r²SCAN+U+rVV10 fit to orders gives Mn<sub>3</sub>Fe<sub>2</sub>O<sub>6</sub> (C2/m) (transition: Néel) a Curie-Weiss temperature from energy mapping of -817 K, a spin-wave bandwidth from exchange constants fitted to magnetic orderings of 73 meV and a magnon velocity v<sub>m</sub> by energy-mapping analysis of 24.8 km/s. evGW0 from r²SCAN predicts that KAsO<sub>3</sub> (Pbcm) has a lowest direct quasiparticle bandgap at the evGW₀ level of 6.71 eV. DFT-r2SCAN predicts that LiIrIn<sub>2</sub> (Cmcm) has a D<sub>calc</sub> of 8.93 g cm⁻³, a signed distance to the hull of all other phases (positive above) of 145 meV/atom, a cohesion energy of 3.63 eV per atom and a D(E<sub>F</sub>) of 0.33 per eV per atom. DFT-r2SCAN predicts that Ti<sub>4</sub>Be<sub>3</sub>Si<sub>3</sub> (P2<sub>1</sub>/m) has a formation energy per atom of -0.59 eV per atom. DFT-r2SCAN gives Th<sub>2</sub>AlH<sub>4</sub> (I4/mcm) a net magnetization of 0.00 μ_B/atom. DFT-PBEsol predicts that NaCaCrF<sub>6</sub> (P6<sub>3</sub>22) (remark: the magnetic order is undecided) has a net magnetization of 0.33 μ_B/atom. HSEsol gives defect chalcopyrite HgIn<sub>2</sub>Te<sub>4</sub> a net magnetization of 0.00 μ_B/atom. PBE0 predicts that Cs<sub>3</sub>NiO<sub>3</sub> (Amm2) has a calculated band gap E<sub>g</sub> of 3.50 eV.